crystal & symmetry & method & result \\
\hline
alpha-Al2SrO4 & - & HSE & lattice thermal conductivity along a at 300 K by the Boltzmann equation in HSE06 2.71 W/(m K); lattice thermal conductivity along b at 300 K by the Boltzmann equation in HSE06 2.33 W/(m K); lattice thermal conductivity along c at 300 K by the Boltzmann equation in HSE06 2.73 W/(m K); free path beyond which half of the heat is carried at 300 K by the Boltzmann equation in HSE06 29.7 nm; mean lattice thermal conductivity with one isotope of each element at 300 K by the Boltzmann equation in HSE06 2.60 W/(m K); share of the heat-carrying phonons' scattering that is by four-phonon collisions at 300 K by the Boltzmann equation in HSE06 9.0 % \\
YZnAsO & P4/nmm & r²SCAN & density 5.91 g/cm³; energy above competing phases -24 meV/atom; cohesive energy 4.85 eV/atom \\
InMgCuTe3 & C222_1 & Meep, on r²SCAN+rVV10 with the gap of HSE06 & wire-grid extinction ratio at 365 nm 10.1 dB; wire-grid transmittance at 365 nm 79 % \\
Zr4N3 & C2/m & anisotropic Eliashberg theory in r²SCAN & superconducting temperature by anisotropic Eliashberg theory in r2SCAN 1.3 K \\